DFT results

4H-CSi, vacancy-P pair (v(Si)–P(Si)), on the hexagonal site of Si and the quasi-cubic site of Si, net spin 3 μB at charge 0 and 2 μB at charge -1, in a metastable form at charge 0 by HSE06 (remark: such values missed their lab check) → 0 K emission peak width (FWHM) for capture of a CBM electron by the 0 charge state 0.34 eV, emission linewidth at 0 K for hole capture by the -1 charge state 0.35 eV
diamond cubic Si (#227), C-Zn pair (C(i)–Zn(Si)), net spin 0 μB at charge 0 and 1 μB at charge -1, in a metastable form at charge 0 by HSE06 (remark: the same atoms are lower as another defect; such values missed their lab check) → 0 K emission peak width (FWHM) for capture of a CBM electron by the 0 charge state 0.10 eV, emission linewidth at 0 K for hole capture by the -1 charge state 0.10 eV
monoclinic HfO2, Si-Nb pair (Si(Hf)–Nb(Hf)), net spin 1 μB at charge 0 and 2 μB at charge -1, in a metastable form at charge -1 by HISS (remark: the host also self-traps holes; such values missed their lab check) → emission linewidth at 0 K for hole capture by the -1 charge state 0.58 eV
alpha-Al2O3 (R-3c), Re on Al's site, net spin 1 μB at charge -3 and 0 μB at charge -4 by HSE06 (remark: one charge is never the lowest (negative U); an unsure charge correction; such values missed their lab check) → emission linewidth at 0 K for hole capture by the -4 charge state 0.53 eV
cubic diamond (C), vacancy-Be pair (v(C)–Be(C)), net spin 2 μB at charge -2 and 1 μB at charge -3 by HISS (remark: an unsure charge correction; such values missed their lab check) → 0 K emission peak width (FWHM) for capture of a CBM electron by the -2 charge state 0.25 eV, emission linewidth at 0 K for hole capture by the -3 charge state 0.26 eV